Simulation summary

LAK on r²SCAN geometries predicts that a Zn atom (bonded to 4 O; 3.18 Å from the defect) at interstitial H (charge +1; as a hydroxyl; nearest metals In at 2.5 Å, Ga at 2.5 Å, Zn at 2.5 Å, In at 2.5 Å and In at 3.0 Å) in InGaZnO4 in the amorphous state (remark: such values missed their lab check; a learned potential made the glass) has a quadrupole coupling C_Q of ⁶⁷Zn of 20.5 MHz.